Computed values

r2SCAN+rVV10 gives a (001)-oriented Cl1 V2 surface (C222) (thickness t = 11.5 Å) a work function of 4.6 eV. PBE predicts that a (001)-oriented Pd1 Ru1 Si2 surface (P21) (thickness t = 9.4 Å) (remark: doubtful: it includes the strain energy of another functional's geometry) has a surface energy of 1.7 J/m2. PBE+D3(BJ) gives a neutral S monovacancy (V(S)) (next to 3 W) in Nb1 S4 W1 (P-6m2) (supercell size: 24 atoms) a density of states within about 0.4 eV of the Fermi level of 0.417 states/eV per atom. PBEsol gives the (10-10) surface of zirconium(III) nitride (ZrN) (P63/mmc) (thickness t = 5.5 Å) a surface energy of 1.7 J/m2. MACE-MPA-0 (machine-learned potential) predicts that Co1 Mn1 Ti2 (P4/mmm) has a lowest optical phonon at the zone centre (negative if imaginary) of 156.2 cm⁻¹. PBEsol gives a (001)-oriented Bi1 Pb1 surface (Fm-3m) (thickness t = 12.8 Å) a calculated band gap of 0.0 eV. LDA gives Mg1 O6 P1 V1 (Cm) a volume of 11 Å³/atom. LDA predicts that C4 Ta1 Zr3 (Pm-3m) (remark: doubtful: it includes the strain energy of another functional's geometry) has a formation energy of -0.9 eV/atom. PBE predicts that a neutral Ge monovacancy (V(Ge)) in C3 Ge1 (P-4m2) (32-atom cell, C-rich growth conditions) (remark: doubtful) has a formation energy of 4.5 eV. LDA predicts that an ultrathin sheet of Cl2 Nb1 S2 (C2/m) (2 monolayers) has an electron affinity of 4.3 eV. PBE predicts that the (110) surface of TaNbWC3 (I4mm) (4.4 Å film) has a work function of 3.7 eV. LDA gives the (100) surface of TiAl2 (Cmmm) (9.8 Å film) (remark: doubtful: it includes the strain energy of another functional's geometry) a surface energy of 2.0 J/m2. PBEsol predicts that a (010)-oriented Ge3 Ni1 Pt5 Si1 surface (Amm2) (thickness t = 5.2 Å) has a work function of 5.1 eV. LDA predicts that a (11-20)-oriented ordered In0.5Al0.5P0.5As0.5 surface (R3m) (thickness t = 8.2 Å) (remark: doubtful: it includes the strain energy of another functional's geometry) has a surface energy of 0.8 J/m2. PBEsol gives the (001) surface of Mo (Im-3m) (7.8 Å film) a surface energy of 3.7 J/m2. As measured, Mo (Im-3m) has a mean surface energy of 1.96 J/m² (solid-vapor, at the melting point). HSE06 predicts that a P atom occupying a S lattice site (P(S)) in ordered AlSe0.5S0.5 (P-6m2) (1/8 substitution) has a calculated widest gap near the Fermi level of 1.138 eV, a calculated gap between filled and empty levels of 0.087 eV and a largest spin moment on one atom of 0.218 μB. PBEsol gives Br substituting for Cl in a sheet of ZrNCl (1 in 8) a lattice constant a of 3.518 Å, a lattice constant b of 4.111 Å, a height between the outermost atoms of 5.784 Å, a mean distance from the doped site to its 2 nearest neighbours of 2.741 Å and a change in area per atom of 0.205 %. PET-OMat-S (machine-learned potential) gives In2GaAlSb3As (Pmm2) a bulk modulus of 44 GPa. HSE06@PBE gives a (111)-oriented slab of calcium difluoride (CaF2) (with a thickness of about 13 Å) a calculated band gap of 8.7 eV. PBEsol gives MgCdZn2O4 (Cm) a hole mass (harmonic mean over directions) of 0.523 m_e, a shear modulus (Hill average) of 31.97 GPa and a Young's modulus (Hill average) of 88.34 GPa. PBEsol predicts that a sheet of InGaO2 (remark: doubtful) has an ionization energy of 7.6 eV. PET-MAD-S 1.6 (machine-learned potential) predicts that a (100)-oriented Pt1 Rb2 S2 surface (Immm) (thickness t = 5.5 Å) has a surface energy of 0.9 J/m2. PBE+D4 predicts that a (11-20)-oriented ordered Cd0.5Zn0.5Se0.5Te0.5 surface (R3m) (thickness t = 12.7 Å) (remark: doubtful: it includes the strain energy of another functional's geometry) has a surface energy of 0.3 J/m2. LDA predicts that a (001)-oriented slab of Cu6 Ni1 (t_film ≈ 8 Å, surface ∥ parent {311}_cubic) has a density of states within about 0.2 eV of the Fermi level of 0.421 states/eV per atom.